Crystal & Case & Method & Remark & O 1s binding energy shift in the initial-state approximation, relative to the O mean in the pristine film [eV] & Initial-state O 1s core-level shift (CLS) from the same atom's binding energy in the pristine structure [eV] \\
\hline
a-InGaZnO (In:Ga:Zn = 1:3:2) & O atom (bonded to 2 In and 2 Ga; to 1 In and 2 Ga without the defect; 3.43 Å from the defect) at an O vacancy (charge +2; the missing O was bonded to 3 Ga and 1 Zn; nearest metals Ga at 2.1 Å, Ga at 2.3 Å, Ga at 2.3 Å, Zn at 2.4 Å and Ga at 3.0 Å) & r²SCAN & not checked against measurements; a learned potential made the glass; without the cell's charged background, about 0.2 eV higher per unit of positive charge; with the core hole its sign may differ & 0.47 & 0.48 \\
amorphous-phase In$_{2}$O$_{3}$ & O atom (bonded to 4 In; 3.28 Å from the defect) at interstitial H (charge +1; as a hydroxyl; nearest metals In at 2.6 Å, In at 2.7 Å, In at 3.1 Å, In at 3.3 Å and In at 3.4 Å) & r²SCAN & not checked against measurements; a learned potential made the glass; includes a lasting rearrangement of the glass; without the cell's charged background, about 0.2 eV higher per unit of positive charge; with the core hole its sign may differ & 0.10 & -0.11 \\
a-InGaZnO (In:Ga:Zn = 2:1:1) & O atom (bonded to 4 In; 3.13 Å from the defect) at an O vacancy holding one H (charge -1; as H on metal; the missing O was bonded to 1 In, 1 Ga and 1 Zn; nearest metals Zn at 1.5 Å, Ga at 1.8 Å, In at 2.0 Å, Ga at 2.7 Å and Zn at 3.5 Å) & r²SCAN & not checked against measurements; a learned potential made the glass; the structure isn't a minimum in HSE06; it may ionize in a larger cell; metals trap two of the electrons, and in HSE06 such forms are almost never as stable as charge +1; without the cell's charged background, about 0.2 eV higher per unit of positive charge; with the core hole its sign may differ & -0.50 & -0.10 \\
a-InZnO (In:Zn = 1:3) & O atom (bonded to 4 Zn; 3.59 Å from the defect) at an O vacancy (charge 0; the missing O was bonded to 2 In and 2 Zn; nearest metals In at 1.5 Å, In at 2.0 Å, Zn at 2.5 Å, Zn at 2.9 Å and Zn at 3.0 Å) & r²SCAN & not checked against measurements; a learned potential made the glass; includes a lasting rearrangement of the glass; with the core hole its sign may differ & -0.01 & 0.00 \\
a-InGaZnO (In:Ga:Zn = 1:1:2) & O atom (bonded to 1 In, 1 Ga and 2 Zn; 3.28 Å from the defect) at an O vacancy with one H 2.1 Å away (charge -1; as H on metal; the missing O was bonded to 1 Ga and 3 Zn; the metals nearest to the vacant site are Ga at 1.5 Å, Zn at 1.7 Å, Zn at 1.8 Å, Zn at 2.0 Å and Zn at 3.3 Å) & r²SCAN & not checked against measurements; a learned potential made the glass; it may ionize in a larger cell; metals trap two of the electrons, and in HSE06 such forms are almost never as stable as charge +1; without the cell's charged background, about 0.2 eV higher per unit of positive charge; with the core hole its sign may differ & 0.24 & -0.24 \\
a-InGaZnO (In:Ga:Zn = 10:1:1) & O atom (bonded to 3 In; 3.64 Å from the defect) at interstitial H (charge -1; as H on metal; nearest metals Zn at 1.9 Å, Ga at 2.0 Å, In at 2.1 Å, In at 3.1 Å and In at 3.1 Å) & r²SCAN & not checked against measurements; a learned potential made the glass; usually not the lowest form at this charge; without the cell's charged background, about 0.2 eV higher per unit of positive charge; with the core hole its sign may differ & -0.48 & -0.03 \\
amorphous In-Ga oxide (In:Ga = 1:1) & O atom (bonded to 3 In; 3.53 Å from the defect) at an O vacancy holding one H (charge -1; as H on metal; the missing O was bonded to 3 In and 1 Ga; nearest metals Ga at 1.5 Å, In at 2.4 Å, In at 2.4 Å, In at 2.5 Å and Ga at 3.6 Å) & r²SCAN & not checked against measurements; a learned potential made the glass; it may ionize in a larger cell; metals trap two of the electrons, and in HSE06 such forms are almost never as stable as charge +1; without the cell's charged background, about 0.2 eV higher per unit of positive charge; with the core hole its sign may differ & -0.78 & -0.02 \\
a-InGaZnO (In:Ga:Zn = 1:2:1) & O atom (bonded to 2 In, 1 Ga and 1 Zn; to 2 In and 1 Ga without the defect; 2.66 Å from the defect) at interstitial H (charge -1; as H on metal; nearest metals Zn at 1.7 Å, Ga at 1.9 Å, Zn at 2.4 Å, Ga at 2.5 Å and In at 3.4 Å) & r²SCAN & not checked against measurements; a learned potential made the glass; usually not the lowest form at this charge; without the cell's charged background, about 0.2 eV higher per unit of positive charge; with the core hole its sign may differ & 0.18 & 0.22 \\
a-GaZnO (Ga:Zn = 1:1) & O atom (bonded to 3 Ga; 3.61 Å from the defect) at interstitial H (charge -1; as H on metal; nearest metals Zn at 1.6 Å, Zn at 2.0 Å, Zn at 3.2 Å, Ga at 3.2 Å and Zn at 3.5 Å) & r²SCAN & not checked against measurements; a learned potential made the glass; usually not the lowest form at this charge; without the cell's charged background, about 0.2 eV higher per unit of positive charge; with the core hole its sign may differ & 0.55 & -0.01 \\
a-InGaZnO (In:Ga:Zn = 1:4:1) & O atom (bonded to 1 In and 2 Ga; 2.54 Å from the defect) at an O vacancy (charge +2; the missing O was bonded to 2 Ga and 1 Zn; nearest metals Ga at 2.1 Å, Ga at 2.4 Å, Ga at 2.8 Å, Ga at 3.0 Å and Zn at 3.2 Å) & r²SCAN & not checked against measurements; a learned potential made the glass; without the cell's charged background, about 0.2 eV higher per unit of positive charge; with the core hole its sign may differ & 0.62 & 0.61 \\
a-InGaZnO (In:Ga:Zn = 3:2:1) & O atom (bonded to 2 In and 2 Ga; to 1 In and 2 Ga without the defect; 2.37 Å from the defect) at interstitial H (charge -1; as H on metal; nearest metals Ga at 1.7 Å, Ga at 1.9 Å, Ga at 2.8 Å, Ga at 2.9 Å and In at 3.3 Å) & r²SCAN & not checked against measurements; a learned potential made the glass; usually not the lowest form at this charge; without the cell's charged background, about 0.2 eV higher per unit of positive charge; with the core hole its sign may differ & -0.12 & 0.07 \\
a-GaZnO (Ga:Zn = 1:2) & O atom (bonded to 2 Ga and 1 Zn; 2.99 Å from the defect) at interstitial H (charge -1; as H on metal; nearest metals Zn at 1.6 Å, Zn at 1.7 Å, Ga at 2.7 Å, Zn at 3.0 Å and Ga at 3.5 Å) & r²SCAN & not checked against measurements; a learned potential made the glass; usually not the lowest form at this charge; includes a lasting rearrangement of the glass; without the cell's charged background, about 0.2 eV higher per unit of positive charge; with the core hole its sign may differ & 0.03 & -0.08 \\